{"formula": "monoclinic ZrO2", "sg": "P21/c", "case": "Al on Zr's site next to La on Zr's site, charge -2, atom: Al with 6 O at 1.84 to 2.11 Å, part of the defect", "xc": "r2SCAN ΔSCF", "remark": "such values missed their lab check, which had only other elements", "Al 2p core-level binding energy shift relative to substitutional Al on the Zr site in charge state -1 [eV]": -0.41, "initial-state Al 2p binding-energy shift with respect to the Al_Zr defect with charge -1 [eV]": -0.42, "final-state relaxation contribution to the Al 2p BE shift (reference: Al on the Zr sublattice at charge -1) [eV]": 0.01}
{"formula": "B3 aluminum arsenide", "case": "H interstitial neighboring a H interstitial, charge 0, atom: Al with 4 As at 2.45 to 2.49 Å, 2.3 Å from the defect", "xc": "HSE06 ΔSCF on r2SCAN geometries", "remark": "such values missed their lab check, which had only other elements; one k-point can split like atoms by about 0.3 eV", "ΔBE(Al 2p) vs. defect-free bulk [eV]": 0.05}
{"formula": "monoclinic-phase HfO2(001) capacitor with Ti3AlC(001) electrodes", "case": "Al atom (bonded to 1 O at 1.87 Å and 7 Ti at 2.74 to 3.10 Å; 3.2 Å from the defect's centre; in the electrode's outer plane) at La on Ti's site (0.5 Å outside the electrode's outer plane) in a stack", "xc": "r2SCAN ΔSCF", "remark": "atoms' shifts narrowly missed their lab check; one small model of the interface; atoms move off their sites; the stack's own moments are left out; the frozen core made Al's shifts 12% off in test molecules", "Al 2p core-level shift relative to the same atom in the defect-free structure [eV]": -0.23}
{"formula": "As-terminated In0.5Ga0.5As(001)/Al2O3 heterostructure", "case": "Al atom (bonded to 5 O at 1.84 to 2.12 Å and 1 As at 2.73 Å; bonded to the added O; 1.4 Å into the amorphous Al2O3 from the interface) at an As dangling bond (backed by one Al, one Ga and one In) with added OH (charge -1; spin moment 1 μB; 0.1 Å into the In0.5Ga0.5As from the interface) in a stack", "xc": "PBEsol ΔSCF on HSE06 geometries", "remark": "atoms' shifts narrowly missed their lab check; one small model of the interface; the alloy is an ordered stand-in; the mean of any spin-split line; the passivant doesn't stay bonded at the defect; the defect has rebonded away from its first site; the frozen core made Al's shifts 12% off in test molecules", "Al 2p core-level shift relative to the same atom in the defect-free structure [eV]": -0.43}
{"formula": "amorphous Al2O3 layer between (001)-oriented TaN electrodes with an additional 4.8 oxygen atoms per square nanometre", "case": "Al atom (bonded to 5 O at 1.93 to 2.13 Å and 1 C at 1.94 Å; bonded to the added C; 4.0 Å into the amorphous Al2O3 from the electrode's outer plane) at C on O's site (2.1 Å into the amorphous Al2O3 from the electrode's outer plane) in a stack", "xc": "PBEsol ΔSCF on r2SCAN geometries", "remark": "atoms' shifts narrowly missed their lab check; one small model of the interface; the stack has a lower, rebuilt form; the shift's zero is unsure by a few tenths of an eV; the frozen core made Al's shifts 12% off in test molecules", "Al 2p core-level shift (CLS) referenced to the average binding energy 3 to 5.5 Å from the metal in amorphous Al2O3 with the defect absent [eV]": -0.85, "initial-state contribution to the Al 2p core-level shift relative to the average line 3 to 5.5 Å from the metal in defect-free amorphous Al2O3 [eV]": -0.44, "final-state contribution to the Al 2p core-level shift relative to the average line 3 to 5.5 Å from the metal in defect-free amorphous Al2O3 [eV]": -0.41}
{"formula": "amorphous Al2O3 on amorphous SiO2", "case": "Al atom (bonded to 4 O at 1.71 to 1.86 Å; 2.8 Å from the defect's centre; 0.7 Å into the amorphous Al2O3 from the interface) at an O vacancy (charge +2; 0.5 Å into the amorphous Al2O3 from the interface) in a stack", "xc": "HSE06 ΔSCF", "remark": "atoms' shifts narrowly missed their lab check; one small model of the interface; includes a wider rearrangement of the stack; the frozen core made Al's shifts 12% off in test molecules", "Al 2p core-electron binding energy shift (ΔCEBE), zeroed at the interior average of the amorphous Al2O3 film without the defect [eV]": 1.30}
{"formula": "Al2O3/Al0.25Ga0.75N(0001) interface", "case": "Al atom (bonded to 5 O at 1.80 to 2.08 Å; 1.9 Å from the defect's centre; 2.9 Å into the amorphous Al2O3 from the interface at the Ga face (0001) of Al0.25Ga0.75N) at an O vacancy (charge 0; 3.0 Å into the amorphous Al2O3 from the interface at the Ga face (0001) of Al0.25Ga0.75N) in a stack", "xc": "HSE06 ΔSCF", "remark": "atoms' shifts narrowly missed their lab check; one small model of the interface; the glass has partly ordered; the frozen core made Al's shifts 12% off in test molecules; includes this model's interface dipole", "Al 2p binding energy shift referenced to the average in the interior of defect-free Al0.25Ga0.75N [eV]": -0.08}
{"formula": "bilayer of a-Al2O3 on top of a-InGaZnO4", "case": "Al atom (bonded to 4 O at 1.74 to 1.79 Å; 2.2 Å from the defect's centre; 0.1 Å into the amorphous InGaZnO4 from the interface) at an O vacancy (charge 0; 0.2 Å into the amorphous InGaZnO4 from the interface) in a stack", "xc": "PBEsol ΔSCF on HSE06 geometries", "remark": "atoms' shifts narrowly missed their lab check; one small model of the interface; the frozen core made Al's shifts 12% off in test molecules", "Al 2p core-level shift relative to the same atom in the defect-free structure [eV]": 0.10, "initial-state Al 2p binding energy shift relative to the same atom in the defect-free structure [eV]": 0.13, "core-hole screening contribution to the Al 2p shift with respect to the same atom in the absence of the defect [eV]": -0.03}
{"formula": "amorphous Al2O3 layer between (001)-oriented TiN electrodes with an additional 5.2 oxygen atoms per square nanometre", "case": "added Al atom (bonded to 6 O at 1.89 to 2.11 Å; 2.1 Å into the amorphous Al2O3 from the electrode's outer plane) at Al on N's site (2.1 Å into the amorphous Al2O3 from the electrode's outer plane) in a stack", "xc": "LAK ΔSCF on r2SCAN geometries", "remark": "atoms' shifts narrowly missed their lab check; one small model of the interface; the stack has a lower, rebuilt form; includes a wider rearrangement of the stack; atoms move off their sites; the shift's zero is unsure by a few tenths of an eV; the frozen core made Al's shifts 12% off in test molecules", "Al 2p core-level shift (CLS) referenced to the average binding energy 3 to 5.5 Å from the metal in amorphous Al2O3 with the defect absent [eV]": 1.24}
{"formula": "amorphous Al2O3 on amorphous InGaZn4O7", "case": "Al atom (bonded to 4 O at 1.70 to 1.80 Å; 2.7 Å from the defect's centre; 1.4 Å into the amorphous InGaZn4O7 from the interface) at an O vacancy with added N (charge +2; spin moment 1 μB; 0.6 Å into the amorphous InGaZn4O7 from the interface) in a stack", "xc": "r2SCAN ΔSCF on HSE06 geometries", "remark": "atoms' shifts narrowly missed their lab check; one small model of the interface; the mean of any spin-split line; includes a wider rearrangement of the stack; the frozen core made Al's shifts 12% off in test molecules; includes this model's interface dipole", "Al 2p core-electron binding energy shift (ΔCEBE), zeroed at the interior average of the amorphous Al2O3 film without the defect [eV]": 0.22}
{"formula": "Al2O3/GaN(0001) interface", "case": "Al atom (bonded to 1 H at 1.66 Å and 5 O at 1.80 to 2.01 Å; bonded to the added H; 3.6 Å into the amorphous Al2O3 from the interface at the N face (000-1) of GaN) at interstitial H (charge -1; 3.2 Å into the amorphous Al2O3 from the interface at the N face (000-1) of GaN) in a stack", "xc": "HSE06 ΔSCF", "remark": "atoms' shifts narrowly missed their lab check; one small model of the interface; the glass has partly ordered; includes a wider rearrangement of the stack; the frozen core made Al's shifts 12% off in test molecules", "Al 2p core-electron binding energy shift (ΔCEBE), zeroed at the interior average of the amorphous Al2O3 film without the defect [eV]": -1.14}
{"formula": "W(110)/a-Al2O3/W(110) stack with 6.2 extra O atoms per nm²", "case": "Al atom (bonded to 4 O at 1.83 to 1.92 Å and 1 W at 3.22 Å; 2.0 Å from the defect's centre; 2.8 Å into the amorphous Al2O3 from the electrode's outer plane) at an O vacancy (1.4 Å outside the electrode's outer plane) in a stack", "xc": "r2SCAN ΔSCF", "remark": "atoms' shifts narrowly missed their lab check; one small model of the interface; the stack has a lower, rebuilt form; the shift's zero is unsure by a few tenths of an eV; the frozen core made Al's shifts 12% off in test molecules", "Al 2p core-level shift (CLS) referenced to the average binding energy 3 to 5.5 Å from the metal in amorphous Al2O3 with the defect absent [eV]": -0.94}
{"formula": "Al2O3 layer on the (001) surface of silicon", "case": "Al atom (bonded to 4 O at 1.74 to 1.84 Å; 2.8 Å from the defect's centre; 2.8 Å into the amorphous Al2O3 from the interface) at an O vacancy (charge +2; 4.3 Å into the amorphous Al2O3 from the interface) in a stack", "xc": "PBEsol ΔSCF on HSE06 geometries", "remark": "atoms' shifts narrowly missed their lab check; one small model of the interface; includes a wider rearrangement of the stack; an unsure alignment; the frozen core made Al's shifts 12% off in test molecules", "Al 2p core-electron binding energy shift (ΔCEBE), zeroed at the interior average of the amorphous Al2O3 film without the defect [eV]": 0.32, "initial-state term of the Al 2p XPS chemical shift, measured from the mean peak position within the amorphous Al2O3 layer of the model without the defect [eV]": 0.45, "final-state shift ΔE_FS(Al 2p) vs. the mean line inside a-Al2O3 without the defect [eV]": -0.13}
{"formula": "Mo(110)/a-Al2O3/Mo(110) stack with 6.2 extra O atoms per nm²", "case": "Al atom (bonded to 3 O at 1.72 to 1.77 Å and 1 C at 1.89 Å; bonded to the added C; 2.8 Å into the amorphous Al2O3 from the electrode's outer plane) at C on O's site (0.9 Å outside the electrode's outer plane) in a stack", "xc": "r2SCAN ΔSCF", "remark": "atoms' shifts narrowly missed their lab check; one small model of the interface; the stack has a lower, rebuilt form; includes a wider rearrangement of the stack; atoms move off their sites; the frozen core made Al's shifts 12% off in test molecules", "Al 2p core-level shift relative to the same atom in the defect-free structure [eV]": -1.04}
{"formula": "pseudomorphic Al0.25Ga0.75N/GaN(0001)", "case": "Al atom (bonded to 3 N at 1.85 to 1.86 Å; 2.0 Å from the defect's centre; 6.1 Å into the Al0.25Ga0.75N from the interface at the N face (000-1) of GaN) at an N vacancy (charge +1; 6.1 Å into the Al0.25Ga0.75N from the interface at the Ga face (0001) of GaN) in a stack", "xc": "HSE06 ΔSCF", "remark": "atoms' shifts narrowly missed their lab check; one small model of the interface; the alloy is an ordered stand-in; the frozen core made Al's shifts 12% off in test molecules", "Al 2p binding energy shift referenced to the average in the interior of defect-free Al0.25Ga0.75N [eV]": 0.82}
{"formula": "bilayer of a-HfO2 on top of a-Al2O3", "case": "Al atom (bonded to 5 O at 1.71 to 2.10 Å; 3.3 Å from the defect's centre; 0.9 Å into the amorphous Al2O3 from the interface) at an O vacancy with added F (charge +1; 0.1 Å into the amorphous Al2O3 from the interface) in a stack", "xc": "HSE06 ΔSCF", "remark": "atoms' shifts narrowly missed their lab check; one small model of the interface; includes a wider rearrangement of the stack; atoms move off their sites; the frozen core made Al's shifts 12% off in test molecules", "Al 2p core-level shift relative to the same atom in the defect-free structure [eV]": 0.06}
{"formula": "bilayer of a-Al2O3 on top of a-In3GaZn2O8", "case": "Al atom (bonded to 3 O at 1.71 to 1.78 Å and 1 N at 1.89 Å; bonded to the added N; 0.5 Å into the amorphous Al2O3 from the interface) at an O vacancy with added N (charge +1; 0.1 Å into the amorphous In3GaZn2O8 from the interface) in a stack", "xc": "PBEsol ΔSCF on HSE06 geometries", "remark": "atoms' shifts narrowly missed their lab check; one small model of the interface; the frozen core made Al's shifts 12% off in test molecules", "Al 2p core-level shift relative to the same atom in the defect-free structure [eV]": 0.53, "initial-state Al 2p binding energy shift relative to the same atom in the defect-free structure [eV]": 0.63, "core-hole screening contribution to the Al 2p shift with respect to the same atom in the absence of the defect [eV]": -0.10}
{"formula": "alpha-alumina", "case": "Ga on the Al site neighboring a vacant O site, charge -2, atom: Al with 5 O at 1.87 to 2.11 Å and 1 Ga at 2.33 Å, 2.3 Å from the defect", "xc": "HSE06 ΔSCF on r2SCAN geometries", "remark": "such values missed their lab check, which had only other elements", "ΔBE(Al 2p) vs. defect-free bulk [eV]": -2.59}
{"formula": "β-Ga2O3(-201) capped with amorphous Al2O3", "case": "Al atom (bonded to 4 O at 1.80 to 1.87 Å; 1.9 Å from the defect's centre; 2.6 Å into the amorphous Al2O3 from the interface) at an O vacancy (charge 0; 1.0 Å into the amorphous Al2O3 from the interface) in a stack", "xc": "PBEsol ΔSCF on HSE06 geometries", "remark": "atoms' shifts narrowly missed their lab check; one small model of the interface; the glass has partly ordered; the frozen core made Al's shifts 12% off in test molecules", "Al 2p core-level shift relative to the same atom in the defect-free structure [eV]": -0.10, "initial-state Al 2p binding energy shift relative to the same atom in the defect-free structure [eV]": 0.34, "core-hole screening contribution to the Al 2p shift with respect to the same atom in the absence of the defect [eV]": -0.44}
{"formula": "4H-silicon carbide", "case": "Al on the Si site neighboring the C self-interstitial, 4H polytype, charge +3, on the Si site with 4 C at 1.88 to 1.89 Å, atom: Al with 5 C at 1.87 to 2.13 Å and 2 Si at 2.49 Å, part of the defect", "xc": "HSE06 ΔSCF on r2SCAN geometries", "remark": "such values missed their lab check, which had only other elements", "Al 2p core-level binding energy shift relative to substitutional Al on the Si site in charge state -1 [eV]": 2.95}
{"formula": "Si2N2O", "sg": "Cmc21", "case": "Al on Si's site next to P on Si's site, charge 0, atom: Al with 1 O at 1.77 Å and 3 N at 1.81 to 1.82 Å, part of the defect", "xc": "r2SCAN ΔSCF", "remark": "such values missed their lab check, which had only other elements", "Al 2p core-level binding energy shift relative to substitutional Al on the Si site in charge state -1 [eV]": 1.01, "initial-state Al 2p binding-energy shift with respect to the Al_Si defect with charge -1 [eV]": 1.02, "final-state relaxation contribution to the Al 2p BE shift (reference: Al on the Si sublattice at charge -1) [eV]": -0.01}
{"formula": "amorphous Al2O3 on amorphous InGa3Zn2O8", "case": "Al atom (bonded to 5 O at 1.80 to 1.99 Å; 3.2 Å from the defect's centre; 0.1 Å into the amorphous InGa3Zn2O8 from the interface) at an O vacancy with added S (charge +2; 1.4 Å into the amorphous InGa3Zn2O8 from the interface) in a stack", "xc": "HSE06 ΔSCF", "remark": "atoms' shifts narrowly missed their lab check; one small model of the interface; includes a wider rearrangement of the stack; an unsure alignment; atoms move off their sites; the frozen core made Al's shifts 12% off in test molecules; includes this model's interface dipole", "Al 2p core-electron binding energy shift (ΔCEBE), zeroed at the interior average of the amorphous Al2O3 film without the defect [eV]": 0.67}